DFT results

Task: estimate the PBEsol result for the (11-20) surface of ScZn2 (P6/mmm) (10.7 Å film).
Answer: work function 4.27 eV

Q: What does LDA give for a sheet of ZrSnS2Se2 (under -0.5% of biaxial strain in its plane) (remark: doubtful)?
A: The work function is 6.22 eV.